Computed values

r²SCAN+rVV10 predicts that Mg- and W-codoped o-ZrO$_{2}$ (Pca2₁), Mg at 6.25% and W at 6.25% of the cation sublattice (σ = 0, single SQS configuration, Zr$_{28}$Mg$_{2}$W$_{2}$O$_{64}$) has a volume per cation site of 33.56 Å³ and a mean polar displacement of the anions from their fluorite sites of 0.274 Å.
HSE06 predicts that Hg on Ge's site in rutile GeO2 [P42/mnm] (charge 0, spin 1, about D2h symmetry) has a net spin on all the Ge atoms of -0.01 electrons, a net spin on all the Hg atoms of 0.53 electrons and a net spin on all the O atoms of 1.48 electrons.
r²SCAN gives an O atom (bonded to 1 In, 1 Ga and 2 Zn; 2.39 Å from the defect) at an O vacancy with one H 3.1 Å away (charge -1; as H on metal; the missing O was bonded to 1 In, 1 Ga and 2 Zn; the metals nearest to the vacant site are In at 1.7 Å, In at 2.1 Å, Zn at 2.2 Å, Ga at 2.7 Å and Zn at 3.2 Å) in a-In–Ga–Zn–O with cation ratio In:Ga:Zn = 1:1:2 (remark: not checked against measurements; a learned potential made the glass; metals trap two of the electrons, and in HSE06 such forms are almost never as stable as charge +1; includes a lasting rearrangement of the glass; without the cell's charged background, about 0.2 eV higher per unit of positive charge; with the core hole its sign may differ) an initial-state O 1s binding-energy shift (relative to its element's mean in the defect-free film) of -0.23 eV and an initial-state O 1s binding-energy shift (relative to the same atom without the defect) of 0.34 eV.
r²SCAN predicts that a substitutional Ca impurity at the Al site neighboring a substitutional Si impurity at the Al site in aluminum nitride AlN (charge +1, C1 symmetry, local vibrational mode: the only one, mainly a stretch of N-Si) (remark: may lie within the host's longitudinal optical band) has a harmonic wavenumber of 917 cm-1 and a harmonic wavenumber (³⁰Si in place of ²⁸Si at the defect's Si) of 912 cm-1.
HISS gives the F interstitial in bixbyite In$_{2}$O$_{3}$ [Ia$\bar{3}$] (net magnetization 2 μB (q = +1), 1 μB (q = 0)) (remark: the same atoms are lower as another defect; the host also self-traps holes; from an extrapolated curve; such barriers missed their lab check, and real ones can be far lower) a classical capture barrier from the configuration-coordinate curves (hole capture at charge 0) of 0.05 eV and a Marcus capture barrier (hole capture at charge 0) of 0.07 eV.
rev-vdW-DF2 gives an ordered monolayer of the thiol C4H10S (R-SH → RS* + ½ H2, R = butyl) on clean Cu(110) single-crystal surface (Γ = 5.58 molecules nm⁻², 1/cell) (remark: this kind of calculation missed its lab check; without the metal adatoms that real thiolates bind) a monolayer thickness (from the uncoated surface's top atom to the molecules', not counting H) of 6.5 Å.
r²SCAN ΔSCF on r²SCAN+rVV10 geometries predicts that a Cl atom (in Cl4W; bonded to W, and to 2 Ru of the surface; Cl-W 2.75 Å, Cl-surface Ru 2.52 Å) of reacted WCl6 (split into Cl4W (on O and Ru) and 2 × Cl (on Ru)) on (0001) face of ruthenium with 25% of its hcp hollows filled by oxygen in a 2×2 superstructure (0.99 nm⁻² coverage) (remark: its lab check passed, but had no case like this; other products may be lower) has a core-level Cl 2p3/2 binding energy (from the Fermi level, calibrated to one measured line) of 198.43 eV.
r²SCAN predicts that a freestanding [100]-oriented nanowire, 2.04 nm in diameter, of molybdenum silicide MoSi$_{2}$ [I4/mmm] (78-atom Mo$_{26}$Si$_{52}$ repeat unit) (remark: not checked against measurements; magnetic here, unlike the bulk, perhaps spuriously) has an excess energy over the bulk crystal (0 K) of 0.435 eV/atom and an excess energy per nominal surface area (0 K) of 2.65 J/m².